Relaxed structures from a DFT study of Ti at the Σ3 (112)[1-10] symmetric tilt grain boundary in fcc Ir

They can include metastable forms and reference structures, such as a clean host or a free molecule. Learned potentials proposed many of the starting structures, and made any amorphous part.

A slab (Ir127Ti), relaxed in r2SCAN with the first 16 atoms held:
128
Lattice="5.4376 6.6597 0 -5.4376 6.6597 0 0 0 37.24" pbc="T T F"
Ir -2.042 2.775 17.245
Ir 0.677 2.776 17.245
Ir -2.042 9.435 17.245
Ir 0.677 9.435 17.245
Ir -3.402 4.942 18.081
Ir -0.683 4.942 18.081
Ir 2.036 4.942 18.081
Ir -0.683 11.602 18.081
Ir -0.683 1.612 19.157
Ir -3.402 8.273 19.157
Ir -0.683 8.272 19.157
Ir 2.036 8.272 19.157
Ir -4.761 6.105 19.993
Ir -2.042 6.105 19.993
Ir 0.677 6.106 19.993
Ir 3.396 6.105 19.993
Ir -2.045 5.1 6.495
Ir 0.674 5.1 6.495
Ir 3.393 5.1 6.495
Ir 0.674 11.759 6.495
Ir -3.404 7.23 7.211
Ir -0.685 7.23 7.211
Ir 2.034 7.23 7.211
Ir 4.752 7.23 7.211
Ir -2.045 2.77 7.837
Ir 0.674 2.77 7.836
Ir -2.045 9.429 7.837
Ir 0.674 9.429 7.836
Ir -3.405 4.986 8.716
Ir -0.686 4.986 8.716
Ir 2.032 4.986 8.716
Ir -0.686 11.646 8.716
Ir -4.764 7.243 9.529
Ir -2.045 7.243 9.529
Ir 0.674 7.243 9.529
Ir 3.392 7.243 9.529
Ir -0.685 2.788 10.232
Ir 2.033 2.788 10.232
Ir -0.685 9.448 10.232
Ir 2.033 9.448 10.232
Ir -2.044 4.993 11.042
Ir 0.675 4.993 11.042
Ir 3.394 4.993 11.042
Ir 0.675 11.653 11.042
Ir -3.403 7.212 11.854
Ir -0.684 7.212 11.854
Ir 2.035 7.212 11.854
Ir 4.753 7.212 11.854
Ir -2.043 2.789 12.585
Ir 0.676 2.789 12.585
Ir -2.043 9.448 12.585
Ir 0.676 9.448 12.585
Ir -3.404 5.007 13.409
Ir -0.685 5.007 13.409
Ir 2.034 5.007 13.409
Ir -0.685 11.667 13.409
Ir -4.761 7.216 14.216
Ir -2.042 7.216 14.217
Ir 0.677 7.216 14.217
Ir 3.395 7.215 14.217
Ir -0.683 2.772 14.917
Ir 2.035 2.772 14.917
Ir -0.683 9.432 14.917
Ir 2.036 9.432 14.917
Ir -2.042 5.003 15.783
Ir 0.677 5.004 15.782
Ir 3.396 5.003 15.781
Ir 0.677 11.663 15.782
Ir -3.402 7.197 16.609
Ir -0.683 7.197 16.609
Ir 2.036 7.196 16.61
Ir 4.755 7.196 16.61
Ir -0.681 3.868 20.637
Ir 2.037 3.866 20.623
Ir -0.684 10.526 20.623
Ir 2.034 10.528 20.637
Ir 0.678 1.67 21.455
Ir -2.042 8.338 21.46
Ir 0.676 8.33 21.455
Ir 3.396 8.334 21.46
Ir -3.404 6.106 22.319
Ir -0.682 6.106 22.318
Ir 2.035 6.101 22.324
Ir 4.754 6.101 22.324
Ir -2.043 3.889 23.029
Ir 0.664 3.887 22.999
Ir -2.043 10.547 23.026
Ir 0.688 10.547 23
Ir -0.681 1.677 23.833
Ir -3.401 8.339 23.828
Ir -0.689 8.339 23.829
Ir 2.03 8.336 23.833
Ir -2.043 6.099 24.643
Ir -4.763 6.124 24.661
Ir 0.677 6.124 24.66
Ir 3.394 6.103 24.668
Ir -0.681 3.886 25.386
Ir 2.036 3.883 25.391
Ir -0.687 10.541 25.392
Ir 2.03 10.546 25.387
Ir 0.693 1.689 26.189
Ir -2.044 8.344 26.196
Ir 0.658 8.349 26.189
Ir 3.393 8.321 26.198
Ir -3.405 6.124 27.008
Ir -0.684 6.125 27.008
Ir 2.043 6.103 27.017
Ir 4.743 6.102 27.018
Ir -2.044 3.913 27.701
Ir 0.681 3.922 27.715
Ir 0.667 10.582 27.715
Ti -2.044 10.552 27.765
Ir -0.684 1.655 28.518
Ir -3.403 8.332 28.512
Ir -0.688 8.332 28.513
Ir 2.031 8.315 28.519
Ir -4.784 6.079 29.404
Ir -2.043 6.092 29.387
Ir 0.697 6.079 29.405
Ir 3.395 6.093 29.397
Ir -0.692 3.894 30.022
Ir 2.06 3.902 30.02
Ir -0.71 10.561 30.022
Ir 2.041 10.554 30.022
Ir 0.67 1.755 30.737
Ir -2.044 8.421 30.736
Ir 0.681 8.415 30.737
Ir 3.394 8.46 30.747

A slab (Ir127Ti), relaxed in r2SCAN with the first 16 atoms held:
128
Lattice="5.4376 6.6597 0 -5.4376 6.6597 0 0 0 37.24" pbc="T T F"
Ir -2.042 2.775 17.245
Ir 0.677 2.776 17.245
Ir -2.042 9.435 17.245
Ir 0.677 9.435 17.245
Ir -3.402 4.942 18.081
Ir -0.683 4.942 18.081
Ir 2.036 4.942 18.081
Ir -0.683 11.602 18.081
Ir -0.683 1.612 19.157
Ir -3.402 8.273 19.157
Ir -0.683 8.272 19.157
Ir 2.036 8.272 19.157
Ir -4.761 6.105 19.993
Ir -2.042 6.105 19.993
Ir 0.677 6.106 19.993
Ir 3.396 6.105 19.993
Ir -2.045 5.099 6.495
Ir 0.674 5.099 6.495
Ir 3.393 5.099 6.495
Ir 0.674 11.759 6.495
Ir -3.404 7.229 7.211
Ir -0.685 7.229 7.211
Ir 2.034 7.229 7.211
Ir 4.752 7.229 7.211
Ir -2.045 2.769 7.836
Ir 0.674 2.769 7.836
Ir -2.045 9.429 7.836
Ir 0.674 9.429 7.836
Ir -3.405 4.985 8.716
Ir -0.686 4.985 8.716
Ir 2.033 4.985 8.716
Ir -0.686 11.645 8.716
Ir -4.764 7.243 9.528
Ir -2.045 7.243 9.529
Ir 0.673 7.243 9.528
Ir 3.392 7.243 9.528
Ir -0.685 2.787 10.232
Ir 2.033 2.787 10.232
Ir -0.685 9.447 10.232
Ir 2.034 9.447 10.232
Ir -2.044 4.992 11.042
Ir 0.675 4.992 11.042
Ir 3.394 4.992 11.042
Ir 0.675 11.652 11.042
Ir -3.403 7.212 11.854
Ir -0.684 7.212 11.854
Ir 2.035 7.212 11.854
Ir 4.753 7.212 11.854
Ir -2.043 2.788 12.585
Ir 0.676 2.788 12.585
Ir -2.043 9.448 12.585
Ir 0.676 9.448 12.585
Ir -3.404 5.007 13.409
Ir -0.685 5.007 13.409
Ir 2.034 5.007 13.409
Ir -0.685 11.666 13.409
Ir -4.761 7.215 14.216
Ir -2.043 7.215 14.216
Ir 0.676 7.215 14.216
Ir 3.395 7.215 14.216
Ir -0.683 2.771 14.918
Ir 2.035 2.772 14.917
Ir -0.683 9.431 14.918
Ir 2.035 9.431 14.917
Ir -2.042 5.003 15.782
Ir 0.677 5.003 15.782
Ir 3.396 5.003 15.782
Ir 0.677 11.663 15.782
Ir -3.402 7.197 16.609
Ir -0.683 7.197 16.609
Ir 2.036 7.196 16.609
Ir 4.755 7.196 16.61
Ir -0.683 3.867 20.645
Ir 2.037 3.865 20.631
Ir -0.683 10.526 20.626
Ir 2.035 10.525 20.631
Ir 0.677 1.671 21.459
Ir -2.041 8.333 21.457
Ir 0.676 8.333 21.457
Ir 3.396 8.33 21.459
Ir -3.404 6.101 22.315
Ir -0.683 6.103 22.316
Ir 2.037 6.101 22.315
Ir 4.754 6.097 22.316
Ir -2.043 3.886 23.025
Ir 0.677 3.886 23.025
Ir -2.04 10.544 23.022
Ir 0.674 10.544 23.022
Ir -0.685 1.672 23.838
Ir -3.402 8.333 23.83
Ir -0.685 8.339 23.838
Ir 2.032 8.332 23.83
Ir -2.045 6.122 24.644
Ir 0.677 6.122 24.645
Ir -4.762 6.112 24.654
Ir 3.395 6.112 24.654
Ir -0.684 3.888 25.386
Ir 2.024 3.881 25.36
Ir -0.684 10.546 25.401
Ir 2.045 10.541 25.359
Ir 0.68 1.667 26.2
Ir -2.039 8.329 26.2
Ir 0.67 8.329 26.199
Ir 3.39 8.326 26.2
Ir -3.402 6.118 27.001
Ir -0.685 6.094 26.982
Ir 2.032 6.118 27.001
Ir 4.752 6.107 27.016
Ir -2.055 3.911 27.697
Ir 0.683 3.911 27.697
Ir -2.026 10.569 27.769
Ir 0.656 10.568 27.767
Ir -0.687 1.656 28.527
Ir -3.384 8.33 28.534
Ir -0.686 8.326 28.534
Ir 2.013 8.331 28.534
Ir -4.767 6.115 29.363
Ir -2.041 6.085 29.366
Ir 0.673 6.085 29.367
Ir 3.399 6.113 29.363
Ir -0.685 3.903 30.036
Ir 1.997 3.877 30.036
Ir 2.07 10.538 30.035
Ti -0.686 10.546 30.117
Ir 0.658 1.764 30.761
Ir 3.409 8.425 30.761
Ir -2.033 8.457 30.765
Ir 0.664 8.457 30.764
